According to HSE06 hybrid DFT, tetragonal Sn2TeO7 (space group I-42d) has a computed band gap of 2.3 eV. At the HSE06 hybrid DFT level, BaPbSi2O6 (space group P21) shows a computed band gap of 4.9 eV. At the r2SCAN meta-GGA level, monoclinic GaRhCl6 (space group C2/c) shows a computed band gap of 2.1 eV. At the r2SCAN meta-GGA level, hexagonal MnRhAs (space group P-62m) shows a computed band gap of 0.0 eV. According to r²SCAN+rVV10, Ti3Pt2Pb2 (space group I4/mmm) (no spin) has a computed band gap of 0.0 eV. At the DD-RSH-CAM with spin-orbit coupling level, CdAlAsSe (space group R3m) shows a computed band gap of 2.2 eV. At the HSE06 hybrid DFT level, tetragonal CuBeSeI (space group P-4m2) shows a computed band gap of 2.5 eV. According to evGW0, double perovskite Sr2AlNbO6 has a computed band gap of 5.4 eV. According to HSE06 hybrid DFT, monoclinic K2Au2ZrTe4 (space group C2) has a computed band gap of 1.6 eV. According to HSE06 hybrid DFT, monoclinic Na2HfCl6 (space group P2_1/c) has a computed band gap of 5.5 eV. According to evGW0, Na2SrO2 (space group P-3m1) has a computed band gap of 5.5 eV. At the DFT (PBE) level, EuPb2As2 (space group P-3m1) shows a computed band gap of 0.0 eV.